Simulation summary

In (I4/mmm), body-centred tetragonal structure, in tension along [001], other stresses relaxed by r²SCAN (remark: in r2SCAN the structure is unstable, or nearly so, even before it's strained) -> transverse strain perpendicular to the loading direction and to [100] at 15% tensile strain -4.6 %, transverse strain perpendicular to the loading direction and to [100] at 17.5% tensile strain -5.1 %, transverse strain perpendicular to the loading direction and to [100] at 20% tensile strain -5.5 %, transverse strain perpendicular to the loading direction and to [100] at 22.5% tensile strain -5.8 %, transverse strain perpendicular to the loading direction and to [100] at 25% tensile strain -6.0 %, transverse strain perpendicular to the loading direction and to [100] at 27.5% tensile strain -6.2 %
Si (Fd$\bar{3}$m), periodically ordered alloy containing 1 Pb_Si per 16 Si lattice sites, electrically neutral F$\bar{4}$3m cell of Si$_{15}$Pb, tensile test along [111], fully relaxed apart from the imposed strain by r²SCAN -> transverse strain perpendicular to the loading direction and to [1$\bar{1}$0] at 15% tensile strain -1.7 %, transverse strain perpendicular to the loading direction and to [1$\bar{1}$0] at 16.5% tensile strain -1.9 %, transverse strain perpendicular to the loading direction and to [1$\bar{1}$0] at 17.5% tensile strain -2.0 %, transverse strain perpendicular to the loading direction and to [1$\bar{1}$0] at 18.8% tensile strain -2.2 %, transverse strain perpendicular to the loading direction and to [1$\bar{1}$0] at 20% tensile strain -2.3 %
NiSi (Pnma), MnP-type, b < a < c, uniaxial tension along [011], all other stress components relaxed by r²SCAN (remark: the structure may change to another form before the highest stress; past the peak, where the crystal may have given way) -> transverse strain perpendicular to the loading direction and to [100] at 19.7% tensile strain -3.8 %
NNb (Fm$\bar{3}$m), under [100] uniaxial tensile stress by r²SCAN (remark: in r2SCAN the structure is unstable, or nearly so, even before it's strained) -> transverse strain perpendicular to the loading direction and to [010] at 1% tensile strain -0.2 %, transverse strain perpendicular to the loading direction and to [010] at 2.5% tensile strain -0.4 %, transverse strain perpendicular to the loading direction and to [010] at 5% tensile strain -0.9 %, transverse strain perpendicular to the loading direction and to [010] at 7.5% tensile strain -1.3 %, transverse strain perpendicular to the loading direction and to [010] at 10% tensile strain -1.7 %, transverse strain perpendicular to the loading direction and to [010] at 12.5% tensile strain -2.1 %
Rh (Fm$\bar{3}$m), pulled along [111] under a steady isostatic pressure of 8 GPa, otherwise free to deform, stress and strain zeroed after pressurization by r²SCAN (remark: run without spin, though a magnetic state lies lower at the highest stress; past the first instability in r2SCAN) -> transverse strain perpendicular to the loading direction and to [1$\bar{1}$0] at 10% tensile strain -1.7 %, transverse strain perpendicular to the loading direction and to [1$\bar{1}$0] at 12.5% tensile strain -2.0 %, transverse strain perpendicular to the loading direction and to [1$\bar{1}$0] at 15% tensile strain -2.4 %, transverse strain perpendicular to the loading direction and to [1$\bar{1}$0] at 17.5% tensile strain -2.7 %, transverse strain perpendicular to the loading direction and to [1$\bar{1}$0] at 20% tensile strain -2.9 %, transverse strain perpendicular to the loading direction and to [1$\bar{1}$0] at 22.5% tensile strain -3.2 %
HfO$_2$ (P2$_1$/c), baddeleyite-type, a < b < c setting, β = 100°, fully relaxed uniaxial tension in the [10$\bar{1}$] direction by r²SCAN -> lateral strain ε$_{lat}$ parallel to [010] at 1% axial extension -0.4 %, lateral strain ε$_{lat}$ parallel to [010] at 2.5% axial extension -1.0 %, lateral strain ε$_{lat}$ parallel to [010] at 5% axial extension -1.8 %, lateral strain ε$_{lat}$ parallel to [010] at 7.5% axial extension -2.5 %, lateral strain ε$_{lat}$ parallel to [010] at 8.8% axial extension -2.9 %, lateral strain ε$_{lat}$ parallel to [010] at 10% axial extension -3.2 %
CSi (P6$_3$mc), 4H structure, compressive strain applied along [2$\bar{1}$$\bar{1}$0], other strain components free to relax by r²SCAN (remark: past the first instability in r2SCAN) -> transverse strain perpendicular to the loading direction and to [0001] at 18% compressive strain 3.1 %, transverse strain perpendicular to the loading direction and to [0001] at 20% compressive strain 4.1 %, transverse strain perpendicular to the loading direction and to [0001] at 21% compressive strain 4.8 %, transverse strain perpendicular to the loading direction and to [0001] at 22% compressive strain 5.3 %
Al$_2$O$_3$ (R$\bar{3}$c), α-Al2O3 structure type, tensile axis ∥ [10$\bar{1}$$\bar{1}$], other σ$_{ij}$ = 0 by r²SCAN -> transverse strain perpendicular to the loading direction and to [$\bar{1}$2$\bar{1}$0] at 11.2% tensile strain -1.8 %, transverse strain perpendicular to the loading direction and to [$\bar{1}$2$\bar{1}$0] at 12.5% tensile strain -1.9 %